Simulation summary

Formula  Space group  System  Theory  Remark  Result
carbon dangling bond back-bonded to three silicon atoms near the interface of SiO2 on the polar basal faces of 4H-SiC (model #3)  -  1.0 Å into the 4H-SiC from interface 2, the C face, (000-1), of 4H-SiC against SiO2  TASK  one site in one model; shallow levels aren't counted  stable charge with the Fermi level at the VBM of 4H-SiC 0.00 e; stable charge with the Fermi level at the CBM of 4H-SiC -1 e
Sn(NMe2)4 adsorbed on Ru(0001), with a full layer of H in fcc hollows  -  coverage 0.99 per nm², reacted: split into SnC6H18N3 (on Ru) and C2H7N (with H from the surface, unbound), 1 Sn-N bond opened  rev-vdW-DF2  not checked against measurements; other products may be lower  reactive adsorption energy from the gas (negative if exothermic) -2.04 eV
bare (110)-oriented molybdenum surface  -  F atom (bonded to N; one of 3 alike) of intact adsorbed NF3, coverage 0.89 per nm²  PBEsol ΔSCF on r2SCAN+rVV10 geometries  its lab check passed, but had no case like this; at best metastable, as a reacted form is lower  core-level F 1s binding energy (from the Fermi level, calibrated to one measured line) 685.99 eV
gas-phase protolysis Pt(MeCp)(CH3)3 + CH3OH → Pt(CH3O)(MeCp)(CH3)2 + CH4  -  -  r2SCAN-D4//ωB97X-D3(BJ)  the same calculation in ωB97M-V missed its lab check on activation energies  activation enthalpy at 298 K (from separated reactants, singlet path) 142.0 kJ/mol
m-Hf0.5Zr0.5O2 (-111) slab in vacuum (P21/c, 8 cation layers)  -  Hf and Zr in alternate planes, in-plane lattice relaxed, with areas as cut, bare  one-shot HSE06 on r2SCAN+rVV10 orbitals and geometries  this method missed its lab check; the k-mesh can miss a band edge  ionisation energy (from the bulk band edge, face with the higher vacuum level) 7.97 eV; ionisation energy (from the bulk band edge, face with the lower vacuum level) 7.92 eV
amorphous In-Ga-Zn oxide (In:Ga:Zn = 10:1:1)  -  O atom (bonded to 3 In; 3.37 Å from the defect) at an O vacancy (charge 0; the missing O was bonded to 4 In; nearest metals In at 1.7 Å, In at 2.3 Å, In at 2.6 Å, In at 2.7 Å and Ga at 3.4 Å)  LAK on r2SCAN geometries  such values missed their lab check; a learned potential made the glass; it may ionize in a larger cell  quadrupole coupling C_Q of ¹⁷O 4.46 MHz
interstitial O solute at the [001] Σ5 (310) symmetric tilt grain boundary in L1₂-structured Al3Sc  -  one solute atom per 1.06 nm²  RPBE  not checked against measurements  Rice-Wang change in the work of separation per solute atom (negative if embrittling) (solute left where the cleavage finds it) -0.71 eV
AlMe2Cl adsorbed on Si(100)-(2×1), with one NH2 and one H on each dimer, and every NH2 on the same side of the row  -  coverage 0.85 per nm², intact  r2SCAN+rVV10  -  shortest bond from adsorbate Al to surface N 2.01 Å; shortest hydrogen bond (N-H···Cl, from the surface's H to the acceptor) 2.43 Å; largest change in Al-Cl bond length on adsorption 0.079 Å; largest change in Al-C bond length on adsorption 0.025 Å
SiCl3CH3(a) → SiCl2CH3(a) + Cl(a) on CoSi(100)-Co/Si  -  -  harmonic transition-state theory on RPBE//rev-vdW-DF2  an adsorbed state has a lower form, perhaps behind a barrier; DFT didn't follow the whole path; the reactant is unbound in this method, so this means little  log10 of the forward rate constant in s⁻¹ (200 °C) 6.3; log10 of the forward rate constant in s⁻¹ (300 °C) 7.4; log10 of the forward rate constant in s⁻¹ (400 °C) 8.1
α-AlF3 (01-12) surface with one additional AlF3 unit on it  -  reaction Al* + 3 F* + 2 PMe3(g) → AlF3(PMe3)2(g) at the added Al atom (originally bonded to 5 F), 1.92 nm² cell  RPBE//r2SCAN+rVV10  not checked against measurements  overall reaction energy per atom removed 0.21 eV
gas-phase dissociation MoEtCl4⁺ (rearranged) → MoCl4 + C2H5⁺  -  -  ωB97M-V//ωB97X-D3(BJ)  not checked against measurements  dissociation energy at 0 K 1.16 eV
amorphous Si3N4 with 4.3 NH2 and 4.3 NH per nm²  -  reaction CoCp(CO)2 → Co(C5H5)(CO)* + CO (CoCp(CO)2 = dicarbonyl(cyclopentadienyl)cobalt), 1.16 nm² cell, gas at 10 Pa  transition-state theory on rev-vdW-DF2//r2SCAN+rVV10  this method missed its lab check on sticking probabilities; a spin crossing wasn't calculated; its edge-sharing tetrahedra may be unusually reactive; its electronic state is in doubt; one patch of a glass that a learned potential made; the slab has a lower form; with estimated vibrations  Arrhenius activation energy of the reaction from the adsorbed state (250 °C) 1.53 eV; log10 of the rate constant of the reaction from the adsorbed state in s⁻¹ (250 °C) -3.6; log10 of the reverse rate constant in s⁻¹ (250 °C) 7.8; log10 of the reaction probability per collision (250 °C) -15.6
bare (111)-oriented copper surface  -  C atom (bonded to 3 H and Al, and to Cu of the surface) of intact adsorbed AlMe3, coverage 1.14 per nm²  r2SCAN+rVV10  -  shortest bond length C-H 1.09 Å; longest bond length C-H 1.11 Å; bond length C-Al 2.12 Å; bond length C-Cu (to the surface) 2.18 Å; height above the adsorbate-free surface's top heavy atom 2.3 Å
AlN  -  substitutional carbon impurity at the aluminum site (C_Al), charge -2, spin 1/2, about Cs symmetry, nucleus: Al with 4 N at 1.88 to 1.95 Å, 3.15 Å from the atom with the most spin, mean of 2 alike  DD-PBE0 on HSE06 geometries  this charge is never the stable one; the isotropic part lacks core polarization  isotropic ²⁷Al hyperfine coupling a 43.9 MHz; axial ²⁷Al hyperfine coupling b (A∥ = a + 2b) 2.70 MHz
Hf2Si  I4/mcm, tetragonal  randomly distributed Si vacancies, 6.2 per 100 lattice sites, or 19% of the Si sites  PBEsol  -  typical distance from Si to the nearest Si 2.56 Å; typical distance from Si to the nearest Hf 2.74 Å; typical distance from Hf to the nearest Hf 2.87 Å
reaction RuCl(NH2)(g) + e⁻ → RuCl⁻(g) + NH2(g)  -  -  B2GP-PLYP-D3(BJ)//ωB97X-D3(BJ)  not checked against measurements  thermochemical threshold energy at 0 K 1.65 eV
In-Ga-Zn oxide (amorphous, 4:2:3 metal atomic ratio)  -  O atom (neighbours Zn at 1.89 Å (which has 3 O), Zn at 1.99 Å (4 O), Zn at 2.09 Å (4 O), In at 2.17 Å (5 O); 2.84 Å from the defect) at an O vacancy holding one H (charge +1; as H on metal; the missing O was bonded to 1 In, 1 Ga and 1 Zn; nearest metals Ga at 1.8 Å, In at 2.1 Å, Zn at 2.4 Å, In at 3.2 Å and Zn at 3.3 Å)  LAK ΔSCF on r2SCAN geometries  not checked against measurements; a learned potential made the glass; without the cell's charged background, about 0.2 eV higher per unit of positive charge  core-level O 1s binding-energy shift (relative to its element's mean in the defect-free film) 0.09 eV
monoclinic As2Se3  P21/c, monoclinic  substitutional carbon impurity at the arsenic site (C_As), on the 4e site with 3 Se neighbours at a mean 2.42 Å  DD-RSH-CAM  -  distance from the C atom to its nearest neighbour, Se (charge +1) 1.84 Å; displacement of the C atom from the lattice site (charge +1) 0.93 Å; distance from the C atom to its nearest neighbour, Se (charge 0) 1.87 Å; displacement of the C atom from the lattice site (charge 0) 0.95 Å; distance from the C atom to its nearest neighbour, Se (charge -1) 1.82 Å; displacement of the C atom from the lattice site (charge -1) 1.07 Å
a 5-layer stack of WS2 in AbA CaC AcA CbC BcB stacking  -  sites lettered from the bottom, anions in capitals  r2SCAN+rVV10  not checked against measurements  mean electrostatic potential at layer 5's atoms minus layer 4's (from the bottom) -7.5 mV; electron transfer upward from layer 4 to layer 5 0.05 ×10¹² cm⁻²
InGaZnO4 in a low-density amorphous state at 5.24 g/cm³  -  H atom (neighbours Ga at 1.57 Å (which has 3 O); nearest O at 2.40 and 2.65 Å) at interstitial H (charge -1; as H on metal; nearest metals Ga at 1.6 Å, Ga at 2.5 Å, In at 2.7 Å, Ga at 3.2 Å and Ga at 3.8 Å)  LAK on r2SCAN geometries  such values missed their lab check, which had only other elements; a learned potential made the glass; usually not the lowest form at this charge  quadrupole coupling C_Q of ²H 0.081 MHz; field-gradient asymmetry η 0.02
gaseous RhCp(CO)(N2)  -  name: carbonyl(cyclopentadienyl)(dinitrogen)rhodium  ωB97M-V without VV10//ωB97X-D3(BJ)  not checked against measurements  mean static electronic polarizability 17.6 Å³
Rh(CH2CHCH2)2(ad) + H(ad) → Rh(CH2CHCH2)(ad) + CH3CHCH2(ad) on RhSi(011) (MnP prototype, Si termination, b < a < c)  -  -  RPBE//rev-vdW-DF2  this method puts whole depositions too far uphill  reaction energy (each species adsorbed separately) -0.82 eV
In-Ga-Zn oxide (amorphous, 3:1:1 metal atomic ratio)  -  Ga atom (bonded to 5 O; to 4 O without the defect; 2.75 Å from the defect) at interstitial H (charge -1; as H on metal; nearest metals In at 1.8 Å, Zn at 1.9 Å, Ga at 2.7 Å, In at 2.9 Å and In at 3.3 Å)  r2SCAN  such values missed their lab check; a learned potential made the glass; usually not the lowest form at this charge  quadrupole coupling C_Q of ⁷¹Ga 24.1 MHz; field-gradient asymmetry η 0.33
sulfur–tin neutral-atom pair in isolation  -  lowest electronic state found, relative to the separate atoms  scalar-relativistic CCSD(T)  not checked against measurements  interaction energy (2 Å apart) -4.205 eV